Computed values

compound	case	method	remark	a_iso(²⁷Al) [MHz]	²⁷Al anisotropic hyperfine constant b (A∥ = a + 2b) [MHz]
sapphire (Al2O3)	point defect Ta_Al, charge 0, spin 1, about C3 symmetry, nucleus: Al with 6 O at 1.84 to 2.00 Å, 3.5 Å from the atom with the most spin, mean of 3 alike	r2SCAN on HSE06 geometries	the isotropic part lacks core polarization	9.92	0.78
AlN	Be_Al–S_N complex, charge +1, spin 1/2, about Cs symmetry, nucleus: Al with 4 N at 1.87 to 1.90 Å, 1.9 Å from the atom with the most spin, mean of 2 alike	PBEsol on HSE06 geometries	the isotropic part lacks core polarization	-20.5	0.86